Calculated properties

* the reaction BHN(CH3)2* → BN(CH3)2* + H* on Mo(111): rev-vdW-DF2 (remark: not checked against measurements) ΔrE for separately adsorbed species -0.13 eV
* decomposition of surface-bound cyclo[C(C(CH)(CH2))CCHC(CH2)CHCH] to adsorbed cyclo[C(C(C)(CH2))CCHC(CH2)CHCH] and adsorbed H over Ru(10-15): optB88-vdW//rev-vdW-DF2 (remark: not checked against measurements) ΔrE for separately adsorbed species -0.16 eV